First-principles data

Q: What does r²SCAN+rVV10 give for C26H28N6 (P-1)?
A: The energy spacing of the two uppermost valence bands is 0.03 eV.